We ran r2SCAN+rVV10 on calcium peroxide (001) with a cubic tantalum nitride (100) overlayer and found that its shortest interatomic distance across the interface is 1.74 Å and its interface dipole Δ is -2.02 eV.
When P-6m2 MoC(11-20) on P63mc AlN(11-20) is calculated with r2SCAN+rVV10, the shortest interatomic distance across the interface is 1.61 Å and the interface dipole Δ is 1.06 eV.
When tetragonal germanium dioxide (100) with a molybdenum monoboride (001) overlayer is calculated with r2SCAN+rVV10, the shortest interatomic distance across the interface is 1.44 Å and the interface dipole Δ is -1.72 eV.
When hexagonal gallium nitride (10-10) with a dititanium oxide (01-11) overlayer is calculated with r2SCAN+rVV10, the shortest interatomic distance across the interface is 2.00 Å and the interface dipole Δ is -0.358 eV.
When Si3Ge(112) [diamond structure (110)] with a platinum(110) overlayer is calculated with r2SCAN+rVV10, the shortest interatomic distance across the interface is 2.29 Å and the interface dipole Δ is 0.467 eV.
We ran r2SCAN+rVV10 on monoclinic gallium oxide (100) with a platinum(100) overlayer, lattice match 2 and found that its shortest interatomic distance across the interface is 2.30 Å and its interface dipole Δ is 0.908 eV.
We ran r2SCAN+rVV10 on monoclinic hafnium oxide (111) with a tetragonal yttrium disilicide (001) overlayer and found that its shortest interatomic distance across the interface is 2.08 Å and its interface dipole Δ is 0.692 eV.
We ran r2SCAN+rVV10 on silicon(110) with a niobium monoboride (010) overlayer and found that its shortest interatomic distance across the interface is 2.32 Å and its interface dipole Δ is -1.12 eV.